tetragonal Ba2GeSb4S10 (P4_2/mbc)
functional: r²SCAN+rVV10
maximum phonon frequency: 402 cm-1
average phonon frequency: 176 cm-1
ΘD from the first moment of the phonon DOS: 337 K
width of the widest forbidden frequency range between phonon bands: 53 cm-1
zero-point vibrational energy (ZPVE): 32.7 meV/atom
specific heat capacity at constant volume cV (T = 298 K): 0.340 J/(g K)

ferroelectric LiTaO3 (R3c)
functional: r2SCAN
vibrational free energy at 50 K: 69 meV/atom
vibrational free energy at 100 K: 68 meV/atom
vibrational free energy at 200 K: 60 meV/atom
vibrational free energy at 298 K: 45 meV/atom
vibrational free energy at 600 K: -36 meV/atom
vibrational free energy at 1000 K: -199 meV/atom